Simulation summary

Compound; Space group; Theory; Result
La2Pd3GaSn4; P-4m2; r²SCAN; resistivity × MFP, worst axis 44.7 ×10⁻¹⁶ Ω m²
Ca2Cu7Al; P-4m2; r²SCAN; "reflectance at 450 nm 61 %; reflectance at 550 nm 69 %; reflectance at 633 nm 79 %; reflectance at 650 nm 80 %"
Ca2Ir3PdSn4; P-4m2; r²SCAN; "dNN(Ir–Sn) 2.59 Å; dNN(Pd–Sn) 2.64 Å; dNN(Ca–Sn) 3.41 Å"
MnV2O6; P-31m; r2SCAN+U; "electron DOS mass mde 9.0 m_0; conduction band effective density of states Nc at room temperature 6.8e+20 cm^-3; energy distance to the next-lowest conduction band with the same spin orientation 0.03 eV; mh 3.4 m_0; hole density-of-states effective mass 11 m_0; VB effective density of states at room temperature 9.5e+20 cm^-3"